Simulation summary

HSE06 hybrid DFT run on orthorhombic Ba2GaAsP in Pmmn finished: N(E) within ~0.4 eV of EF = 0.268 states/eV per atom
HSE06 hybrid DFT run on tetragonal CaAu2GaAl in P4/nmm, neutral Al vacancy defect, 30-atom supercell finished: N(E) within ~0.4 eV of EF = 0.367 states/eV per atom
SOGGA run on tetragonal Sc4Co3Zn in P4/mmm finished: N(E) within ~0.4 eV of EF = 0.653 states/eV per atom, spin polarisation near the Fermi level = 2.51 %, highest spin magnetic moment among all atomic sites = 0.447 μ_B
r2SCAN+rVV10 run on tetragonal RuRh3Co2Al6 in P4/mmm, neutral Rh vacancy defect (next to 8 Al, 2 Co and 4 Rh), 48-atom supercell finished: N(E) within ~0.4 eV of EF = 0.319 states/eV per atom, spin polarisation near the Fermi level = 16.72 %, net magnetic moment of the simulation cell (spin only) = 3.197 μ_B, highest spin magnetic moment among all atomic sites = 0.645 μ_B
SG4 run on hexagonal Hf4GeC2P in P-6m2 finished: N(E) within ~0.4 eV of EF = 0.316 states/eV per atom
r2SCAN+rVV10 run on CuAl2-type FeGe2, Ta at the Ge position, 1 of 16 replaced finished: N(E) within ~0.4 eV of EF = 0.414 states/eV per atom, spin polarisation near the Fermi level = -5.87 %, net magnetic moment of the simulation cell (spin only) = 12.49 μ_B, highest spin magnetic moment among all atomic sites = 1.984 μ_B
r2SCAN meta-GGA run on Sc2Ag3 in I4/mmm, Cd substituting for Ag (next to 9 Ag and 5 Sc), 1 in 15 finished: N(E) within ~0.4 eV of EF = 0.636 states/eV per atom
HSE12 run on trigonal Ti6ZnAs2 in P31m, neutral As vacancy defect, 54-atom supercell finished: N(E) within ~0.4 eV of EF = 0.483 states/eV per atom